Calculated properties

| crystal | case | theory | remark | oxygen-17 quadrupolar coupling C_Q [MHz] | EFG tensor asymmetry |
|---|---|---|---|---|---|
| a-InGaZnO₄ cooled at a rate of 3 × 10¹² K/s | O atom (bonded to 1 Ga and 2 Zn; 2.81 Å from the defect) at interstitial H (charge +1; as a hydroxyl; nearest metals In at 2.3 Å, Zn at 2.4 Å, Zn at 2.4 Å, Ga at 2.7 Å and In at 2.8 Å) | r2SCAN | such values missed their lab check; a learned potential made the glass; includes a lasting rearrangement of the glass | 3.57 | 0.07 |